{"compound": "monoclinic AsBiRu", "space_group": "#14", "system": "(0 1 0) slab, 9.7 Å film", "method": "DFT (LDA)", "near-Fermi-level density of states (DOS, window half-width ≈ 0.2 eV) [states/eV per atom]": 0.490}
{"compound": "cubic GeRu2Si", "space_group": "#225", "method": "PET-OMat-S (machine-learned potential)", "formation energy [eV per atom]": -0.39}
{"compound": "orthorhombic In2RhS4", "space_group": "#74", "system": "neutral native indium interstitial (In_i), 28-atom cell", "method": "DFT (r2SCAN)", "largest displacement magnitude among host-lattice atoms [Å]": 2.024}
{"compound": "orthorhombic AsBaCaCdP", "space_group": "#36", "system": "(1 1 0) slab, 12.7 Å film", "method": "HSE12s", "theoretical minimum direct energy gap [eV]": 1.337}
{"compound": "tetragonal LaNiRhSi2", "space_group": "#119", "system": "aluminum-for-nickel substitution (Al_Ni), 1 in 5", "method": "PBEsol+DMFT", "maximum long-time d-shell magnetic moment in the paramagnetic phase [μB]": 0.125, "highest instantaneous on-site magnetic moment of the d electrons [μB]": 1.179}
{"compound": "monoclinic Cd3Te5Zn2", "space_group": "#8", "system": "(0 1 0) slab, 6.7 Å film", "method": "BEEF-vdW", "remark": "doubtful: it includes the strain energy of another functional's geometry", "surface energy [J m⁻²]": 0.27}
{"compound": "Ir4Ni", "space_group": "R-3m", "system": "(10-11) surface, 9.3 Å film", "method": "DFT (LDA)", "remark": "doubtful: it includes the strain energy of another functional's geometry", "surface energy [J m⁻²]": 3.69}
{"compound": "monoclinic Hf4Se5Te3", "space_group": "#6", "method": "r2SCAN+D3(BJ)", "mean layer spacing [Å]": 6.528}
{"compound": "orthorhombic CuO3Si", "space_group": "#51", "method": "r2SCAN+rVV10", "remark": "not the ground state", "largest atomic spin magnetic moment [μB]": 0.695}
{"compound": "Ti5As2S", "space_group": "Pbam", "method": "DFT (r2SCAN)", "lattice parameter a [Å]": 6.892, "lattice parameter b [Å]": 10.12, "lattice parameter c [Å]": 3.585, "ρ [g/cm³]": 5.595, "mean nearest-neighbor separation [Å]": 2.436, "shortest interatomic contact [Å]": 2.311}
{"compound": "CaLa3Se4", "space_group": "Pm-3m", "system": "neutral Se-on-Ca antisite, 32-atom cell, from the pure elements", "method": "r2SCAN+D3(BJ)-ATM", "remark": "doubtful: it includes the strain energy of another functional's geometry", "E_f [eV]": 0.85}
{"compound": "Y3FeAl3Sn2", "space_group": "P-62m", "system": "(10-10) surface, 12.4 Å film", "method": "DFT (r2SCAN)", "near-Fermi-level density of states (DOS, window half-width ≈ 0.2 eV) [states/eV per atom]": 0.489}